Calculated properties

Compound & Symmetry & System & Theory & Remark & Result \\
\hline
Sc-Rh-Au compound ScRhAu$_{2}$ & P4/mmm & - & MS2 & - & density of states within about 0.2 eV of the Fermi energy 0.161 states/eV per atom \\
Cd$_{4}$ZnSTe$_{4}$ & R3m & - & Stillinger-Weber (force field) & - & c$_{44}$ 19.79 GPa; ν (Hill average) 0.297; longitudinal acoustic velocity (polycrystalline average) 3.701 km s⁻¹; S-wave velocity of the polycrystalline material 1.987 km s⁻¹; Θ$_{D}$ (elastic) 210.6 K \\
Mg-Ir-Cu compound Mg$_{4}$IrCu & I422 & - & AM05 & - & calculated band gap E$_{g}$ 0.00 eV \\
cadmium mercury zinc telluride (CdHg$_{2}$ZnTe$_{4}$) & P-4m2 & under biaxial strain of -2% in the (110) plane & PBEsol+D3 & doubtful: the gap is so narrow that the bands may be crossed or inverted & calculated band gap E$_{g}$ 0.09 eV \\
ZrVW & Imma & - & r2SCAN meta-GGA & - & density of states within about 0.2 eV of the Fermi energy 1.185 states/eV per atom; ħω_p (directional average) 3.957 eV; direction-averaged resistivity scaling figure of merit (ρ$_{0λ}$) 10.45 10⁻¹⁶ Ω m² \\
lead sulfide (PbS$_{2}$) & I4/mcm & - & MACE-MPA-0 (machine-learned potential) & without LO-TO splitting & maximum zone-center phonon frequency (no LO-TO splitting) 451 1/cm \\
Ca2AuN & R-3m & - & HLE16 & - & ε$_{∞}$ (isotropic average) 7.716; static refractive index n(0) averaged over directions 2.778 \\
CaPb$_{2}$TeO$_{6}$ & C2/m & - & HSE06+BSE & - & BSE refractive index at 589 nm 2.382 \\
Hf-Zr-Co-Ni compound HfZrCoNi & Amm2 & +2% biaxial strain parallel to (001), zero out-of-plane strain & r2SCAN meta-GGA & - & density of states within about 0.2 eV of the Fermi energy 0.824 states/eV per atom; average Fermi velocity 2.947 10⁵ m/s; energy difference ΔE with respect to the unstrained lattice 12.31 meV per atom; average in-plane stress (σ$_{xx}$ + σ$_{yy}$)/2 (tensile > 0) 5.842 GPa \\
Sn4GeSi3 & Cm & - & PET-OMat-S (machine-learned potential) & - & longitudinal acoustic velocity (polycrystalline average) 4.511 km s⁻¹; S-wave velocity of the polycrystalline material 2.700 km s⁻¹; Θ$_{D}$ (elastic) 291.3 K \\
Ga$_{4}$AlInN$_{2}$As$_{4}$ & P1 & - & GGA-PBEsol & - & E$_{form}$ -0.23 eV/atom \\
Ni-Sn compound Ni$_{3}$Sn$_{4}$ & C2/m & at 20 GPa & r2SCAN meta-GGA & without LO-TO splitting & maximum zone-center phonon frequency (no LO-TO splitting) 307 1/cm \\
Na$_{3}$Li$_{3}$TePo$_{2}$ & Imm2 & +0.75% [001] uniaxial strain & r2SCAN meta-GGA & - & volume per atom 29.6 A^3/atom \\
PbCdBr$_{2}$I$_{2}$ & C2/m & - & PET-OMat-S+D3(BJ) (machine-learned potential) & - & volume per atom 35.5 A^3/atom \\
PbSiCSn & P3m1 & - & r2SCAN meta-GGA & - & E$_{form}$ 0.65 eV/atom \\
sodium oxide (NaO$_{3}$) & P2$_{1}$ & - & GGA-PBEsol & - & lowest zone-center optical phonon frequency (negative if imaginary) 72.01 1/cm \\
K2TlAsCl6 & R3 & - & MACE-MPA-0 (machine-learned potential) & - & volume per atom 33.2 A^3/atom \\
lead bismuth selenide (Pb$_{3}$Bi$_{2}$Se$_{6}$) & R-3m & - & GFN1-xTB (tight binding) & without LO-TO splitting & maximum zone-center phonon frequency (no LO-TO splitting) 212 1/cm \\
Sn$_{3}$SSe$_{3}$Te$_{2}$ & P3m1 & lattice fixed to that of Zr$_{3}$SSe$_{3}$Te$_{2}$ & r2SCAN+D3(BJ) & - & calculated band gap E$_{g}$ 0.00 eV \\
Ba8NiPt3 & R-3m & - & HSE06 hybrid DFT & - & volume per atom 45.8 A^3/atom \\
ZrSe$_{2}$Cl$_{2}$ & P-1 & - & r2SCAN+D3(BJ) & - & directionally averaged hole effective mass (harmonic mean) 2.298 m_0 \\
calcium rhodium carbide (CaRh$_{2}$C$_{2}$) & Fddd & - & DFT-LDA & - & density of states within about 0.2 eV of the Fermi energy 0.456 states/eV per atom \\
lithium potassium bismuth bromide (LiK$_{2}$BiBr$_{6}$) & R3 & - & r2SCAN meta-GGA & - & Θ$_{D}$ (elastic) 117.7 K \\
KAg3TiSe4 & P-43m & - & r2SCAN meta-GGA & - & lowest zone-center optical phonon frequency (negative if imaginary) 33.03 1/cm; ε$_{∞}$ (isotropic average) 5.121; static refractive index n(0) averaged over directions 2.263; birefringence n$_{∥}$ − n$_{⊥}$ relative to the optic axis 0.000 \\